DFT results

At the r²SCAN+rVV10 level, one He atom in amorphous phase of Nb$_{2}$O$_{5}$ (at one cell's lowest site, centred 2.65 Å from the nearest atom of the undisturbed glass, closest contact He to O 2.68 Å, at rest) (remark: a learned potential made the glass) shows a QTAIM charge of He of -0.02 e, a largest atomic displacement u$_{max}$ (glass atoms only) of 0.03 Å and an E$_{strain}$ (glass) of 0.01 eV. According to DFT (r2SCAN), He occupying an interstitial site at a (111) extrinsic fault in SiC [F-43m] (charge 0) has a Bader partial charge of helium at the most energetically favourable position within or adjacent to the fault of -0.10 e, a nearest-neighbor distance of He at the lowest-energy site in or adjacent to the fault of 2.012 Å, a Bader charge of He far from the fault of -0.12 e, a nearest-neighbor distance of He far from the fault of 1.945 Å and a relaxation volume far from the fault of 3.9 Å^3. At the r²SCAN+rVV10 level, one He atom in densified amorphous SiO2 (at one cell's bottleneck, in a ring of 6 Si and 6 O atoms, centred 1.85 Å from the nearest atom of the undisturbed glass, closest contact He to O 2.13 Å, at the transition state) (remark: the glass is a bond-switching model) shows a QTAIM charge of He of -0.02 e, a largest atomic displacement u$_{max}$ (glass atoms only) of 0.30 Å and an E$_{strain}$ (glass) of 0.14 eV.